Al6As8MgSi [P-42_1m, tetragonal] | hybrid DFT (HSE06) | calculated band gap including spin-orbit coupling 1.95 eV
O8P2Rb2V [P-1, triclinic] | r2SCAN+U | bulk modulus 46 GPa
Nb6O13 [C2/m, monoclinic] | DFT (r2SCAN) | total magnetic moment per atom 0.0 μ_B/atom
HgNa2Pd9 [P4/mmm, tetragonal], hydrogen interstitial (H_i) | DFT (r2SCAN) | H binding energy (one added atom) 0.54 eV | ΔV on adding one H atom 2.8 Å³
AgCu2NbSe4 [P-42m, tetragonal] | DFT (r2SCAN) | total magnetic moment per atom 0.0 μ_B/atom
lanthanum vanadate [I4_1/a, tetragonal] | hybrid DFT (HSE06) | formation energy from the elements -3.1 eV atom⁻¹
CsLiS [P4/nmm, tetragonal] | r2SCAN+rVV10 | calculated band gap Eg 2.8 eV
Ba3S8V2 [C2/c, monoclinic] | DFT (r2SCAN) | total magnetic moment per atom 0.0 μ_B/atom
ordered Hf2In0.5Ga0.5N [Pmmn, orthorhombic], (101) slab | DFT (r2SCAN) | work function φ 3.7 eV
Al2Gd [Fd-3m, cubic], (110) slab | DFT (r2SCAN) | work function φ 4.0 eV
RbBiO3 [R-3], (0001) surface | DFT (r2SCAN) | surface energy per unit area 0.2 J/m²
GeSi4C5 [I-4] | r2SCAN+rVV10 | formation energy from the elements -0.2 eV atom⁻¹
MgAl2GeO6 [R3] | hybrid DFT (HSE06) | calculated band gap Eg 6.4 eV
CsNb3O6 [P-62m, hexagonal] | DFT (r2SCAN) | total magnetic moment per atom 0.0 μ_B/atom
neodymium tantalate [P2_1/c, monoclinic], zirconium dopant on a neodymium site (Zr_Nd) | the study of a defect in HSE06 (on r2SCAN's structures) (remark: 4f levels left out) | HSE06 donor transition level of the dopant below the conduction-band minimum 0.31 eV | HSE06 energy separation between the deepest defect level and the nearest band edge 0.31 eV
ordered LiSrGa0.75Al0.25N2 [P1, triclinic] | DFT (r2SCAN) | formation energy from the elements -0.8 eV atom⁻¹
Mo3Nb2O14 [Imm2, orthorhombic] | G₀W₀@r2SCAN | calculated QP gap at the G0W0 level 2.73 eV
Al2LaPt3 [P6/mmm, hexagonal] | DFT (r2SCAN) | calculated band gap Eg 0.0 eV
Bi2Sb2SiO8 [Pcca] | DFT (r2SCAN) | V/N 15 Å³/atom
AlGaO3 [Pna2_1, orthorhombic], neon interstitial (Ne_i) | r2SCAN, against HSE06's band edges | donor ionisation energy (EC − ED) 3.53 eV | trap depth of the deepest defect level, relative to the nearest band edge 1.94 eV
ThMn12-type Fe12Y | DFT (r2SCAN) | bulk modulus 140 GPa
K7YIrTa7O24 [P1] | r2SCANh | calculated band gap Eg 2.1 eV
O28ReS4Sb5 [R3, rhombohedral] | r2SCAN+rVV10 | V/N 12 Å³/atom
Fe6SnGe [P-6m2] | DFT (r2SCAN) | D_calc 8.24 g/cm3 | signed distance to the hull of all other phases (positive above) 93 meV atom⁻¹ | atomisation energy per atom 4.35 eV atom⁻¹ | N(EF) 0.55 per eV per atom
CCa2HfN2O2Y2 [P4/nmm, tetragonal] | DFT (r2SCAN) | D_calc 6.08 g/cm3 | signed distance to the hull of all other phases (positive above) 45 meV atom⁻¹ | atomisation energy per atom 6.41 eV atom⁻¹ | N(EF) 0.04 per eV per atom
Zr3Si [P42/n], (001) surface | DFT (r2SCAN) | surface energy per unit area 1.8 J/m²
HfKO3 [Pm-3m, cubic] | DFT (r2SCAN) | max. atomic moment 0.34 μ_B | magnetic polarization J 0.16 T | Fermi-level spin polarization magnitude 100 % | energy of the lowest non-ferromagnetic order relative to the ferromagnetic state 25 meV per magnetic atom
Hf2Li6N8SrZr2 [R-3m, rhombohedral] | DFT (r2SCAN) | V/N 11 Å³/atom
Sc6Ge7Br14Cl18 [P1] | r2SCAN+rVV10 | V/N 29 Å³/atom
ScIr2Si2 [I4/mmm] | DFT (r2SCAN) | formation energy from the elements -1.1 eV atom⁻¹
Ga6KPt [P4/mmm, tetragonal], (101) slab | DFT (r2SCAN) | surface energy per unit area 0.7 J/m²
CdCu2Se4Si [P-42m, tetragonal] | r2SCAN+rVV10 | shear modulus G 24 GPa | E-modulus 63 GPa